DFT results

1. cesium dithionate (No. 186): r²SCAN isochoric specific heat at 298 K 0.417 J/(g K)
2. CuInGa$_4$Se$_8$ (No. 111): r²SCAN band gap's slope at 300 K (by thermal expansion) -0.10 meV/K, band gap's zero point shift (by thermal expansion) -12 meV, band gap's shift at 300 K (by thermal expansion) -33 meV
3. CsCrV$_2$O$_7$ (No. 13): r2SCAN+U energy above hull 14 meV/atom, density 4.52 g/cm³
4. InSi$_{23}$ (No. 223): r²SCAN rms displacement along one axis at 0 K (In) 0.050 Å, rms displacement along one axis at 0 K (Si) 0.049 Å
5. Bi$_2$Cu$_2$O$_2$TeS (No. 99): r²SCAN highest polar longitudinal frequency 483 cm-1
6. CaAg$_5$SbO$_6$ (No. 163): HSE06 electronic permittivity 5.28, refractive index 2.30, birefringence 0.019, reflectance below the gap 0.155, electronic polarisability 26.2 Å³ per formula unit
7. magnesium tantalate (No. 31): r²SCAN isochoric specific heat at 298 K 0.350 J/(g K)
8. Tl$_3$AsS$_3$ (No. 160): r2SCAN and r2SCAN+rVV10 (remark: signs depend on the cell's orientation) Pockels coefficient (r51) 3.93 pm/V, Pockels coefficient (r13) 2.13 pm/V, Pockels coefficient (r33) 1.81 pm/V, Pockels coefficient (r22) -0.44 pm/V
9. SrCO3 (P21/m): HSE06 electronic permittivity 2.56, refractive index 1.60, birefringence 0.171, reflectance below the gap 0.053, electronic polarisability 5.43 Å³ per formula unit; vs experiment: SrCO3 (Pnma): refractive index 1.61 (at 589 nm); SrCO3 (strontianite, Pnma): size of the birefringence 0.148 (at 589 nm)
10. YTa(PO4)2(SO4) (Cc): r²SCAN electron Frohlich coupling 8.01, hole Frohlich coupling 8.23, mean longitudinal polar phonon 73 meV
11. BaMo3O10 (P21/c), holes: r2SCAN+SOC (remark: The holes are so heavy that they may hop rather than move in bands, which the calculation assumes) Seebeck coefficient at 600 K (doping 1e+18 per cm³) 808 μV/K, Seebeck coefficient at 600 K (doping 1e+19 per cm³) 609 μV/K, Seebeck coefficient at 600 K (doping 1e+20 per cm³) 411 μV/K, Seebeck coefficient at 600 K (doping 1e+21 per cm³) 214 μV/K
12. Hf$_2$Se$_3$S (No. 164), absolute temperature 300 K: r2SCAN+rVV10 lattice thermal conductivity 7.8 W/(m K), isotopically pure lattice thermal conductivity 7.8 W/(m K), lattice thermal conductivity in 100 nm grains 3.9 W/(m K), lattice thermal diffusivity 4.9 mm²/s, isochoric heat capacity 1.59 MJ/(m³ K), heat capacity weighted anharmonic linewidth percent of frequency 2.9
13. BeSiSb$_2$ (No. 122), p-type conduction: r2SCAN+SOC (remark: The undoped crystal's own electrons and holes change the coefficient by 10 μV/K or more up to 10¹⁸ per cm³ at 600 K and up to 10¹⁹ at 900 K, and the second set's often at heavier doping and lower temperature too. Those values hang on the gap, and on giving electrons and holes the same relaxation time. r2SCAN usually makes a gap too narrow. HSE06 gives these bands a gap of 0.73 eV) Seebeck coefficient at 300 K (doping 1e+18 per cm³) 388 μV/K, Seebeck coefficient at 300 K (doping 1e+19 per cm³) 201 μV/K, Seebeck coefficient at 300 K (doping 1e+20 per cm³) 71 μV/K
14. Ag$_2$CdSnTe$_2$Se$_2$ (No. 42): HSE06+SOC undoped Seebeck coefficient with scattering by density of states (300 K) -582 μV/K, undoped Seebeck coefficient with scattering by density of states (600 K) -294 μV/K, undoped Seebeck coefficient with scattering by density of states (900 K) -195 μV/K
15. Y2GaSbO7 (Imma): r²SCAN (remark: without LO-TO splitting) highest zone-center phonon frequency 786 cm-1
16. strontium orthoborate (No. 167), p-type conduction: HSE06+SOC highest power factor over relaxation time (300 K) 16 ×10¹⁰ W/(m K² s), highest power factor over relaxation time (600 K) 25 ×10¹⁰ W/(m K² s), highest power factor over relaxation time (900 K) 26 ×10¹⁰ W/(m K² s)